Relaxed structures from a DFT study of an adlayer of atomic C on Ir(100)

They can include metastable forms and reference structures, such as a clean host or a free molecule. Learned potentials proposed many of the starting structures, and made any amorphous part.

A slab (C18Ir80), relaxed in rev-vdW-DF2 with the first 48 atoms held:
98
Lattice="10.9144 0 0 0 10.9144 0 0 0 22.5" pbc="T T F"
Ir 0 0 6
Ir 2.729 0 6
Ir 5.457 0 6
Ir 8.186 0 6
Ir 0 2.729 6
Ir 2.729 2.729 6
Ir 5.457 2.729 6
Ir 8.186 2.729 6
Ir 0 5.457 6
Ir 2.729 5.457 6
Ir 5.457 5.457 6
Ir 8.186 5.457 6
Ir 0 8.186 6
Ir 2.729 8.186 6
Ir 5.457 8.186 6
Ir 8.186 8.186 6
Ir 1.364 1.364 7.929
Ir 4.093 1.364 7.929
Ir 6.822 1.364 7.929
Ir 9.55 1.364 7.929
Ir 1.364 4.093 7.929
Ir 4.093 4.093 7.929
Ir 6.822 4.093 7.929
Ir 9.55 4.093 7.929
Ir 1.364 6.822 7.929
Ir 4.093 6.822 7.929
Ir 6.822 6.822 7.929
Ir 9.55 6.822 7.929
Ir 1.364 9.55 7.929
Ir 4.093 9.55 7.929
Ir 6.822 9.55 7.929
Ir 9.55 9.55 7.929
Ir 0 0 9.859
Ir 2.729 0 9.859
Ir 5.457 0 9.859
Ir 8.186 0 9.859
Ir 0 2.729 9.859
Ir 2.729 2.729 9.859
Ir 5.457 2.729 9.859
Ir 8.186 2.729 9.859
Ir 0 5.457 9.859
Ir 2.729 5.457 9.859
Ir 5.457 5.457 9.859
Ir 8.186 5.457 9.859
Ir 0 8.186 9.859
Ir 2.729 8.186 9.859
Ir 5.457 8.186 9.859
Ir 8.186 8.186 9.859
Ir 9.519 1.325 11.688
Ir 9.541 4.059 11.711
Ir 1.342 1.403 11.78
Ir 4.147 1.388 11.806
Ir 4.05 4.117 11.79
Ir 1.327 4.164 11.845
Ir 6.812 6.792 11.797
Ir 9.592 6.796 11.765
Ir 1.384 6.856 11.781
Ir 4.089 9.553 11.769
Ir 6.862 9.604 11.826
Ir 6.87 1.356 11.875
Ir 6.813 4.031 11.855
Ir 4.105 6.835 11.87
Ir 1.376 9.572 11.955
Ir 9.511 9.583 11.952
C 2.723 5.549 12.682
C 8.211 0.077 12.872
C 6.936 2.721 13.325
C 5.611 9.554 13.379
C 0.01 9.755 13.383
Ir 10.557 2.479 13.632
C 4.644 1.278 13.678
C 9.731 6.62 13.679
C 0.738 4.131 13.755
Ir 8.25 5.19 13.832
C 6.874 6.61 13.809
Ir 2.839 0.143 13.889
Ir 5.407 5.206 13.908
Ir 2.273 2.896 14.101
Ir 1.596 7.829 14.251
Ir 4.273 8.342 14.286
Ir 7.048 8.464 14.356
Ir 9.846 8.45 14.535
Ir 2.714 5.413 14.736
C 2.704 9.317 14.749
C 3.875 3.704 14.833
C 4.351 6.532 14.824
Ir 0.244 0.185 14.889
Ir 5.559 2.731 14.869
Ir 10.8 5.458 14.947
Ir 5.401 10.868 14.872
Ir 8.243 0.03 15.031
Ir 8.214 2.783 14.995
C 1.803 1.319 15.08
C 9.71 1.439 15.101
C 9.198 4.396 15.421
C 6.779 1.226 15.53
C 0.294 7.324 15.528
C 8.335 9.067 15.612

A slab (C18Ir80), relaxed in rev-vdW-DF2 with the first 48 atoms held:
98
Lattice="10.9144 0 0 0 10.9144 0 0 0 22.5" pbc="T T F"
Ir 0 0 6
Ir 2.729 0 6
Ir 5.457 0 6
Ir 8.186 0 6
Ir 0 2.729 6
Ir 2.729 2.729 6
Ir 5.457 2.729 6
Ir 8.186 2.729 6
Ir 0 5.457 6
Ir 2.729 5.457 6
Ir 5.457 5.457 6
Ir 8.186 5.457 6
Ir 0 8.186 6
Ir 2.729 8.186 6
Ir 5.457 8.186 6
Ir 8.186 8.186 6
Ir 1.364 1.364 7.929
Ir 4.093 1.364 7.929
Ir 6.822 1.364 7.929
Ir 9.55 1.364 7.929
Ir 1.364 4.093 7.929
Ir 4.093 4.093 7.929
Ir 6.822 4.093 7.929
Ir 9.55 4.093 7.929
Ir 1.364 6.822 7.929
Ir 4.093 6.822 7.929
Ir 6.822 6.822 7.929
Ir 9.55 6.822 7.929
Ir 1.364 9.55 7.929
Ir 4.093 9.55 7.929
Ir 6.822 9.55 7.929
Ir 9.55 9.55 7.929
Ir 0 0 9.859
Ir 2.729 0 9.859
Ir 5.457 0 9.859
Ir 8.186 0 9.859
Ir 0 2.729 9.859
Ir 2.729 2.729 9.859
Ir 5.457 2.729 9.859
Ir 8.186 2.729 9.859
Ir 0 5.457 9.859
Ir 2.729 5.457 9.859
Ir 5.457 5.457 9.859
Ir 8.186 5.457 9.859
Ir 0 8.186 9.859
Ir 2.729 8.186 9.859
Ir 5.457 8.186 9.859
Ir 8.186 8.186 9.859
Ir 9.504 1.311 11.715
Ir 4.178 1.37 11.744
Ir 4.088 4.131 11.741
Ir 9.557 6.823 11.734
Ir 1.365 1.403 11.768
Ir 9.607 4.087 11.844
Ir 6.793 6.787 11.808
Ir 1.356 6.888 11.833
Ir 4.08 9.553 11.775
Ir 6.87 1.347 11.852
Ir 6.813 4.007 11.865
Ir 4.088 6.824 11.862
Ir 1.362 9.55 11.882
Ir 6.86 9.596 11.857
Ir 9.507 9.58 11.922
Ir 1.41 4.168 11.992
C 2.661 5.622 12.724
C 8.187 0.063 12.874
C 6.902 2.694 13.339
C 10.895 4.37 13.373
C 0.03 9.62 13.397
C 5.515 9.586 13.375
C 4.494 1.299 13.675
Ir 10.63 2.404 13.731
C 9.561 6.782 13.684
Ir 2.817 0.01 13.832
C 1.474 1.489 13.826
Ir 3.01 2.829 13.845
Ir 8.139 5.224 13.834
C 6.779 6.651 13.844
Ir 5.36 5.231 13.897
Ir 4.111 8.375 14.274
Ir 1.325 7.971 14.379
Ir 6.865 8.487 14.412
Ir 9.577 8.565 14.49
Ir 0.305 0.037 14.835
Ir 2.676 5.479 14.779
C 4.321 6.593 14.837
Ir 5.481 2.688 14.873
Ir 10.592 5.61 14.895
Ir 5.333 10.896 14.874
C 9.655 1.255 14.991
Ir 8.175 2.759 14.979
C 2.571 9.335 14.954
Ir 8.146 0.023 15.085
C 3.969 3.971 15.157
C 9.122 4.388 15.39
C 6.7 1.246 15.624
C 1.271 6.51 15.671
C 8.165 9.043 15.705

A slab (C19Ir80), relaxed in rev-vdW-DF2 with the first 48 atoms held:
99
Lattice="10.9144 0 0 0 10.9144 0 0 0 22.5" pbc="T T F"
Ir 0 0 6
Ir 2.729 0 6
Ir 5.457 0 6
Ir 8.186 0 6
Ir 0 2.729 6
Ir 2.729 2.729 6
Ir 5.457 2.729 6
Ir 8.186 2.729 6
Ir 0 5.457 6
Ir 2.729 5.457 6
Ir 5.457 5.457 6
Ir 8.186 5.457 6
Ir 0 8.186 6
Ir 2.729 8.186 6
Ir 5.457 8.186 6
Ir 8.186 8.186 6
Ir 1.364 1.364 7.929
Ir 4.093 1.364 7.929
Ir 6.822 1.364 7.929
Ir 9.55 1.364 7.929
Ir 1.364 4.093 7.929
Ir 4.093 4.093 7.929
Ir 6.822 4.093 7.929
Ir 9.55 4.093 7.929
Ir 1.364 6.822 7.929
Ir 4.093 6.822 7.929
Ir 6.822 6.822 7.929
Ir 9.55 6.822 7.929
Ir 1.364 9.55 7.929
Ir 4.093 9.55 7.929
Ir 6.822 9.55 7.929
Ir 9.55 9.55 7.929
Ir 0 0 9.859
Ir 2.729 0 9.859
Ir 5.457 0 9.859
Ir 8.186 0 9.859
Ir 0 2.729 9.859
Ir 2.729 2.729 9.859
Ir 5.457 2.729 9.859
Ir 8.186 2.729 9.859
Ir 0 5.457 9.859
Ir 2.729 5.457 9.859
Ir 5.457 5.457 9.859
Ir 8.186 5.457 9.859
Ir 0 8.186 9.859
Ir 2.729 8.186 9.859
Ir 5.457 8.186 9.859
Ir 8.186 8.186 9.859
Ir 1.32 1.364 11.733
Ir 9.524 4.042 11.698
Ir 4.143 1.38 11.751
Ir 9.508 1.352 11.773
Ir 6.784 4.03 11.835
Ir 4.061 4.142 11.793
Ir 1.387 6.829 11.757
Ir 6.83 6.803 11.788
Ir 9.617 6.763 11.822
Ir 4.075 9.554 11.822
Ir 6.858 9.626 11.811
Ir 6.85 1.363 11.865
Ir 1.303 4.144 11.919
Ir 4.119 6.853 11.88
Ir 1.344 9.499 11.946
Ir 9.502 9.585 11.939
C 2.758 5.562 12.673
C 8.201 0.108 12.881
C 6.692 2.718 13.316
C 5.604 9.576 13.367
C 10.896 9.623 13.379
C 4.405 1.182 13.68
C 1.221 1.461 13.723
C 9.774 6.467 13.748
Ir 2.712 0.029 13.805
Ir 10.435 2.732 13.825
Ir 2.739 2.799 13.829
Ir 8.208 5.169 13.77
C 6.886 6.627 13.807
C 1.11 4.137 13.925
Ir 5.437 5.249 13.933
Ir 1.673 7.723 14.208
Ir 4.329 8.272 14.299
Ir 7.098 8.491 14.28
Ir 9.914 8.325 14.522
Ir 2.861 5.267 14.739
C 2.749 9.242 14.722
Ir 5.235 2.684 14.84
Ir 10.892 0.222 14.912
Ir 5.323 10.859 14.883
C 9.381 1.627 15.044
C 4.385 6.494 14.974
Ir 8.096 0.138 15.083
Ir 7.836 2.898 15.06
Ir 0.015 5.344 15.056
C 9.299 4.249 15.187
C 3.598 3.59 15.462
C 0.378 7.218 15.507
C 8.404 9.162 15.456
C 6.546 1.326 15.671
C 0.7 10.705 16.404

A slab (C19Ir80), relaxed in rev-vdW-DF2 with the first 48 atoms held:
99
Lattice="10.9144 0 0 0 10.9144 0 0 0 22.5" pbc="T T F"
Ir 0 0 6
Ir 2.729 0 6
Ir 5.457 0 6
Ir 8.186 0 6
Ir 0 2.729 6
Ir 2.729 2.729 6
Ir 5.457 2.729 6
Ir 8.186 2.729 6
Ir 0 5.457 6
Ir 2.729 5.457 6
Ir 5.457 5.457 6
Ir 8.186 5.457 6
Ir 0 8.186 6
Ir 2.729 8.186 6
Ir 5.457 8.186 6
Ir 8.186 8.186 6
Ir 1.364 1.364 7.929
Ir 4.093 1.364 7.929
Ir 6.822 1.364 7.929
Ir 9.55 1.364 7.929
Ir 1.364 4.093 7.929
Ir 4.093 4.093 7.929
Ir 6.822 4.093 7.929
Ir 9.55 4.093 7.929
Ir 1.364 6.822 7.929
Ir 4.093 6.822 7.929
Ir 6.822 6.822 7.929
Ir 9.55 6.822 7.929
Ir 1.364 9.55 7.929
Ir 4.093 9.55 7.929
Ir 6.822 9.55 7.929
Ir 9.55 9.55 7.929
Ir 0 0 9.859
Ir 2.729 0 9.859
Ir 5.457 0 9.859
Ir 8.186 0 9.859
Ir 0 2.729 9.859
Ir 2.729 2.729 9.859
Ir 5.457 2.729 9.859
Ir 8.186 2.729 9.859
Ir 0 5.457 9.859
Ir 2.729 5.457 9.859
Ir 5.457 5.457 9.859
Ir 8.186 5.457 9.859
Ir 0 8.186 9.859
Ir 2.729 8.186 9.859
Ir 5.457 8.186 9.859
Ir 8.186 8.186 9.859
Ir 9.498 1.342 11.697
Ir 4.141 1.387 11.682
Ir 6.823 6.843 11.745
Ir 1.33 1.316 11.761
Ir 6.82 4.109 11.834
Ir 9.529 4.057 11.765
Ir 1.399 6.785 11.844
Ir 4.077 6.83 11.85
Ir 9.546 6.788 11.805
Ir 4.101 9.552 11.759
Ir 6.836 1.435 11.914
Ir 4.048 4.112 11.883
Ir 1.384 9.506 11.872
Ir 6.871 9.648 11.892
Ir 9.523 9.621 11.895
Ir 1.304 4.072 11.974
C 2.731 5.46 12.748
C 8.149 0.168 12.878
C 6.629 2.863 13.324
C 10.852 6.748 13.27
C 0.057 9.399 13.394
C 5.503 9.662 13.403
C 4.374 1.289 13.599
Ir 2.799 0.054 13.712
Ir 10.585 2.399 13.744
C 1.082 0.99 13.847
Ir 8.247 5.447 13.775
C 6.846 6.853 13.768
Ir 5.449 5.415 13.87
C 0.697 4.087 13.958
Ir 2.265 2.787 14.303
Ir 1.43 7.899 14.328
Ir 9.562 8.215 14.271
Ir 4.142 8.392 14.262
Ir 6.879 8.653 14.457
Ir 4.967 2.862 14.683
C 9.112 2.03 14.831
C 2.609 9.371 14.842
Ir 10.482 10.793 14.836
Ir 5.234 0.112 14.895
Ir 2.751 5.429 14.872
Ir 10.704 5.588 14.903
C 4.334 6.6 14.883
Ir 7.927 0.468 15.005
Ir 7.62 3.228 15.097
C 8.435 9.522 15.198
C 9.006 4.677 15.381
C 6.298 1.645 15.645
C 3.382 3.698 15.57
C 1.374 6.548 15.735
C 0.351 10.669 16.343

A slab (C19Ir80), relaxed in rev-vdW-DF2 with the first 48 atoms held:
99
Lattice="10.9144 0 0 0 10.9144 0 0 0 22.5" pbc="T T F"
Ir 0 0 6
Ir 2.729 0 6
Ir 5.457 0 6
Ir 8.186 0 6
Ir 0 2.729 6
Ir 2.729 2.729 6
Ir 5.457 2.729 6
Ir 8.186 2.729 6
Ir 0 5.457 6
Ir 2.729 5.457 6
Ir 5.457 5.457 6
Ir 8.186 5.457 6
Ir 0 8.186 6
Ir 2.729 8.186 6
Ir 5.457 8.186 6
Ir 8.186 8.186 6
Ir 1.364 1.364 7.929
Ir 4.093 1.364 7.929
Ir 6.822 1.364 7.929
Ir 9.55 1.364 7.929
Ir 1.364 4.093 7.929
Ir 4.093 4.093 7.929
Ir 6.822 4.093 7.929
Ir 9.55 4.093 7.929
Ir 1.364 6.822 7.929
Ir 4.093 6.822 7.929
Ir 6.822 6.822 7.929
Ir 9.55 6.822 7.929
Ir 1.364 9.55 7.929
Ir 4.093 9.55 7.929
Ir 6.822 9.55 7.929
Ir 9.55 9.55 7.929
Ir 0 0 9.859
Ir 2.729 0 9.859
Ir 5.457 0 9.859
Ir 8.186 0 9.859
Ir 0 2.729 9.859
Ir 2.729 2.729 9.859
Ir 5.457 2.729 9.859
Ir 8.186 2.729 9.859
Ir 0 5.457 9.859
Ir 2.729 5.457 9.859
Ir 5.457 5.457 9.859
Ir 8.186 5.457 9.859
Ir 0 8.186 9.859
Ir 2.729 8.186 9.859
Ir 5.457 8.186 9.859
Ir 8.186 8.186 9.859
Ir 1.332 1.327 11.718
Ir 4.146 1.378 11.729
Ir 9.517 4.046 11.714
Ir 9.513 1.357 11.751
Ir 4.046 4.121 11.832
Ir 1.389 6.842 11.775
Ir 6.826 6.817 11.772
Ir 9.604 6.783 11.788
Ir 4.084 9.545 11.793
Ir 6.857 9.633 11.827
Ir 6.853 1.387 11.892
Ir 6.79 4.056 11.857
Ir 1.287 4.161 11.869
Ir 4.128 6.852 11.883
Ir 1.345 9.497 11.947
Ir 9.501 9.591 11.95
C 2.768 5.557 12.648
C 8.195 0.132 12.881
C 6.679 2.766 13.335
C 5.594 9.58 13.383
C 10.894 9.633 13.391
C 4.426 1.156 13.642
C 1.2 1.241 13.72
C 9.735 6.598 13.715
Ir 10.656 2.674 13.771
Ir 8.228 5.231 13.801
C 6.88 6.673 13.784
Ir 2.775 10.902 13.783
Ir 2.564 2.768 13.94
C 1.081 4.29 13.883
Ir 5.423 5.282 13.945
Ir 1.599 7.763 14.263
Ir 4.277 8.305 14.299
Ir 7.064 8.537 14.329
Ir 9.879 8.402 14.565
Ir 2.805 5.284 14.714
C 9.277 1.847 14.845
Ir 5.128 2.691 14.784
C 2.708 9.253 14.806
Ir 10.742 0.232 14.922
C 4.35 6.531 14.945
Ir 5.32 10.881 14.899
Ir 8.035 0.301 15.044
Ir 10.776 5.342 15.011
Ir 7.736 3.037 15.131
C 8.383 9.34 15.412
C 3.536 3.61 15.462
C 9.047 4.478 15.463
C 0.274 7.21 15.527
C 6.46 1.416 15.72
C 0.554 10.792 16.424

A slab (C19Ir80), relaxed in rev-vdW-DF2 with the first 48 atoms held:
99
Lattice="10.9144 0 0 0 10.9144 0 0 0 22.5" pbc="T T F"
Ir 0 0 6
Ir 2.729 0 6
Ir 5.457 0 6
Ir 8.186 0 6
Ir 0 2.729 6
Ir 2.729 2.729 6
Ir 5.457 2.729 6
Ir 8.186 2.729 6
Ir 0 5.457 6
Ir 2.729 5.457 6
Ir 5.457 5.457 6
Ir 8.186 5.457 6
Ir 0 8.186 6
Ir 2.729 8.186 6
Ir 5.457 8.186 6
Ir 8.186 8.186 6
Ir 1.364 1.364 7.929
Ir 4.093 1.364 7.929
Ir 6.822 1.364 7.929
Ir 9.55 1.364 7.929
Ir 1.364 4.093 7.929
Ir 4.093 4.093 7.929
Ir 6.822 4.093 7.929
Ir 9.55 4.093 7.929
Ir 1.364 6.822 7.929
Ir 4.093 6.822 7.929
Ir 6.822 6.822 7.929
Ir 9.55 6.822 7.929
Ir 1.364 9.55 7.929
Ir 4.093 9.55 7.929
Ir 6.822 9.55 7.929
Ir 9.55 9.55 7.929
Ir 0 0 9.859
Ir 2.729 0 9.859
Ir 5.457 0 9.859
Ir 8.186 0 9.859
Ir 0 2.729 9.859
Ir 2.729 2.729 9.859
Ir 5.457 2.729 9.859
Ir 8.186 2.729 9.859
Ir 0 5.457 9.859
Ir 2.729 5.457 9.859
Ir 5.457 5.457 9.859
Ir 8.186 5.457 9.859
Ir 0 8.186 9.859
Ir 2.729 8.186 9.859
Ir 5.457 8.186 9.859
Ir 8.186 8.186 9.859
Ir 1.333 1.37 11.732
Ir 9.524 4.043 11.696
Ir 4.107 4.104 11.705
Ir 1.354 6.808 11.733
Ir 4.137 1.37 11.759
Ir 9.514 1.355 11.765
Ir 6.789 4.038 11.842
Ir 1.309 4.146 11.835
Ir 6.825 6.805 11.779
Ir 9.604 6.78 11.81
Ir 4.074 9.556 11.822
Ir 6.865 9.62 11.826
Ir 6.854 1.366 11.865
Ir 4.138 6.798 11.897
Ir 1.358 9.526 11.936
Ir 9.514 9.584 11.976
C 8.194 0.097 12.87
C 2.685 6.579 13.187
C 6.71 2.723 13.317
C 0.029 9.585 13.413
C 5.573 9.581 13.368
C 4.395 1.214 13.689
C 1.317 1.6 13.724
C 9.742 6.527 13.745
Ir 2.705 0.064 13.846
Ir 10.531 2.751 13.796
Ir 2.816 2.951 13.757
C 1.203 4.334 13.789
Ir 8.208 5.191 13.764
C 6.863 6.642 13.798
Ir 5.398 5.277 13.927
Ir 1.596 7.85 14.281
Ir 4.28 8.324 14.329
Ir 7.039 8.501 14.326
Ir 9.844 8.381 14.573
Ir 5.249 2.686 14.838
Ir 0.051 0.27 14.873
C 9.373 1.629 14.887
Ir 2.855 5.381 14.867
C 2.731 9.327 14.869
Ir 5.303 10.87 14.887
Ir 7.852 2.919 15.049
Ir 0.025 5.36 15.026
Ir 8.101 0.152 15.069
C 9.36 4.208 15.118
C 4.453 6.544 15.056
C 3.679 3.703 15.421
C 0.245 7.234 15.544
C 8.322 9.173 15.523
C 6.563 1.323 15.654
C 0.596 10.764 16.438
